With AM05, we obtain for LaScPt2Zn (I-4m2) (+3% biaxial strain in the (001) plane) a min. optical phonon freq. at Γ (imag. as negative) of 75.80 cm⁻¹.
Calculations on PtMgLiP (F-43m, #216) with rev-vdW-DF2 yield a min. optical phonon freq. at Γ (imag. as negative) of -88.52 cm⁻¹.
With PBEsol, we obtain for Zn3Mg2O5 (I4/mmm, #139) a min. optical phonon freq. at Γ (imag. as negative) of 102.6 cm⁻¹.
With PBEsol, we obtain for CdHg3Se2Te2 (R3m, #160) a min. optical phonon freq. at Γ (imag. as negative) of 17.10 cm⁻¹.
Calculations on ε-InAu3 (at 6 GPa) with PBEsol yield a min. optical phonon freq. at Γ (imag. as negative) of 50.92 cm⁻¹.
Calculations on CaGeTe2 (R-3m, #166) with LDA yield a min. optical phonon freq. at Γ (imag. as negative) of 77.82 cm⁻¹.
Calculations on Zr2Ir3Cd2 (R-3m) with PET-OMat-S (machine-learned potential) yield a min. optical phonon freq. at Γ (imag. as negative) of 64.56 cm⁻¹.
With r²SCAN, we obtain for Sc4Sb3S (Cmmm) (on the lattice of Sc4As3S) a min. optical phonon freq. at Γ (imag. as negative) of 85.56 cm⁻¹.
Calculations on ThNF (R-3m, #166) ((0001) in-plane biaxial strain of +2.25%, no out-of-plane cell relaxation) with SevenNet-0 (machine-learned potential) yield a min. optical phonon freq. at Γ (imag. as negative) of 77.41 cm⁻¹.
Calculations on clausthalite (PbSe) (under +1.8% shear between [001] and [110]) with r²SCAN yield a min. optical phonon freq. at Γ (imag. as negative) of 20.59 cm⁻¹.
Calculations on LuLaSe3 (Pnma, #62) with MACE-MPA-0 (machine-learned potential) yield a min. optical phonon freq. at Γ (imag. as negative) of 23.28 cm⁻¹.
With PBEsol, we obtain for Ba2GaAl (R3m) (+4.5% biaxial strain in the (0001) plane, other dimensions held) a min. optical phonon freq. at Γ (imag. as negative) of 38.32 cm⁻¹.
With r2SCAN+D3(BJ), we obtain for IBrCl2 (P-1, #2) a min. optical phonon freq. at Γ (imag. as negative) of 45.24 cm⁻¹.
With PBEsol, we obtain for TiB (Pnma) a min. optical phonon freq. at Γ (imag. as negative) of 254.9 cm⁻¹.
With HSE06, we obtain for Ni2Si3 (P63/mmc, #194) a min. optical phonon freq. at Γ (imag. as negative) of 100.4 cm⁻¹.
Calculations on stannite CdCu2GeTe4 with PBEsol yield a min. optical phonon freq. at Γ (imag. as negative) of 41.38 cm⁻¹.